Computed values

DFT-PBEsol predicts that a (11-20)-oriented surface of Pd-Ni-Au-In compound PdNiAuIn<sub>2</sub> (No. 156) (4.4 Å film) has a mean density of states in a window of roughly ±0.2 eV centred on E<sub>F</sub> of 0.522 states/eV per atom.
BLYP predicts that a (110)-oriented surface of La<sub>3</sub>Pt<sub>4</sub>Ge<sub>2</sub> (lanthanum platinum germanide) (No. 12) (8.0 Å film) has a mean density of states in a window of roughly ±0.2 eV centred on E<sub>F</sub> of 0.688 states/eV per atom.
DFT (r2SCAN) gives a (100)-oriented surface of Ti<sub>3</sub>MoN<sub>2</sub> (titanium molybdenum nitride) (No. 12) (8.5 Å film) a mean density of states in a window of roughly ±0.2 eV centred on E<sub>F</sub> of 0.586 states/eV per atom.
MS-PBEl gives a (10-10)-oriented surface of Sc<sub>2</sub>C (scandium carbide) (No. 164) (11.4 Å film) a mean density of states in a window of roughly ±0.2 eV centred on E<sub>F</sub> of 0.924 states/eV per atom.
hybrid DFT (HSE06) predicts that the Y-Au-Bi compound Y<sub>2</sub>Au<sub>2</sub>Bi (No. 127) has a mean density of states in a window of roughly ±0.2 eV centred on E<sub>F</sub> of 0.441 states/eV per atom.
r²SCAN+SOC gives a (010)-oriented surface of La-Cu-Sn compound La<sub>2</sub>CuSn<sub>6</sub> (No. 38) (8.9 Å film) a mean density of states in a window of roughly ±0.2 eV centred on E<sub>F</sub> of 0.441 states/eV per atom.
DFT (r2SCAN) predicts that a (001)-oriented surface of YRe<sub>4</sub>Si<sub>2</sub> (yttrium rhenium silicide) (No. 136) (6.2 Å film) has a mean density of states in a window of roughly ±0.2 eV centred on E<sub>F</sub> of 0.679 states/eV per atom.
hybrid DFT (HSE06) gives a (010)-oriented film of Ca-Pd-Ag compound Ca<sub>6</sub>Pd<sub>5</sub>Ag (about 15 Å thick ({110} on the underlying cubic axes), with Sr for the outermost Ca) a mean density of states in a window of roughly ±0.2 eV centred on E<sub>F</sub> of 0.288 states/eV per atom.
hybrid DFT (HSE06) gives a (100)-oriented film of Nb-Au compound Nb<sub>2</sub>Au (about 8 Å thick) (remark: doubtful: the average over energy may be far from the value at the Fermi level itself, and can even change the other way) a mean density of states in a window of roughly ±0.2 eV centred on E<sub>F</sub> of 0.429 states/eV per atom.
DFT-PBEsol predicts that a (110)-oriented surface of Rh-Ni compound RhNi<sub>4</sub> (No. 87) (7.9 Å film) has a mean density of states in a window of roughly ±0.2 eV centred on E<sub>F</sub> of 1.573 states/eV per atom, a DOS spin polarization near E<sub>F</sub> of -52.48 % and a highest spin moment of any atom of 0.830 μB.
DFT (r2SCAN) predicts that a (001)-oriented surface of Ta-Mo compound Ta<sub>6</sub>Mo (No. 139) (11.5 Å film) has a mean density of states in a window of roughly ±0.2 eV centred on E<sub>F</sub> of 0.937 states/eV per atom.
DFT-PBEsol gives WAs2 (C2/m) a mean density of states in a window of roughly ±0.2 eV centred on E<sub>F</sub> of 0.389 states/eV per atom.
LDA+SOC gives a (010)-oriented surface of Ga (No. 63) (12.0 Å film) a mean density of states in a window of roughly ±0.2 eV centred on E<sub>F</sub> of 0.432 states/eV per atom.
N12 gives Cr4Ni (Fmmm) a mean density of states in a window of roughly ±0.2 eV centred on E<sub>F</sub> of 0.965 states/eV per atom.
DFT-PBEsol gives the (100) surface of Fe2PdAl2B2 (Cmmm) (5.8 Å film) a mean density of states in a window of roughly ±0.2 eV centred on E<sub>F</sub> of 0.632 states/eV per atom, a DOS spin polarization near E<sub>F</sub> of -14.62 % and a highest spin moment of any atom of 1.012 μB.
hybrid DFT (HSE06) predicts that a (10-11)-oriented surface of Ti-In compound Ti<sub>3</sub>In<sub>2</sub> (No. 166) (3.9 Å film) has a mean density of states in a window of roughly ±0.2 eV centred on E<sub>F</sub> of 0.488 states/eV per atom, a DOS spin polarization near E<sub>F</sub> of -24.68 % and a highest spin moment of any atom of 1.236 μB.
hybrid DFT (HSE06) predicts that PdTe (palladium telluride) (No. 160) has a mean density of states in a window of roughly ±0.2 eV centred on E<sub>F</sub> of 0.362 states/eV per atom.
DFT (r2SCAN) predicts that a (11-20)-oriented surface of AlB2-type ScZn<sub>2</sub> (10.7 Å film) has a mean density of states in a window of roughly ±0.2 eV centred on E<sub>F</sub> of 0.901 states/eV per atom.
BEEF-vdW gives a (100)-oriented surface of InBi<sub>3</sub>Te<sub>4</sub> (indium bismuth telluride) (No. 139) (16.0 Å film) (remark: doubtful) a mean density of states in a window of roughly ±0.2 eV centred on E<sub>F</sub> of 0.526 states/eV per atom.
DFT (r2SCAN) gives YCuSi (yttrium copper silicide) (No. 194) a mean density of states in a window of roughly ±0.2 eV centred on E<sub>F</sub> of 0.422 states/eV per atom.
DFT (r2SCAN) gives the (10-10) surface of Ti3AsSe3 (P63/m) (8.5 Å film) a mean density of states in a window of roughly ±0.2 eV centred on E<sub>F</sub> of 0.465 states/eV per atom.
r²SCAN+SOC predicts that a (001)-oriented surface of LaIr<sub>4</sub>Ge<sub>6</sub> (lanthanum iridium germanide) (No. 121) (4.5 Å film) has a mean density of states in a window of roughly ±0.2 eV centred on E<sub>F</sub> of 0.480 states/eV per atom.
DFT (r2SCAN) predicts that a (10-10) film of MgIn2As2 (about 10 Å thick (on the ordered crystal's own axes), with Tl for the outermost In) has a mean density of states in a window of roughly ±0.2 eV centred on E<sub>F</sub> of 0.555 states/eV per atom.
HSE03 predicts that MgCuAs (magnesium copper arsenide) (No. 156) has a mean density of states in a window of roughly ±0.2 eV centred on E<sub>F</sub> of 0.089 states/eV per atom.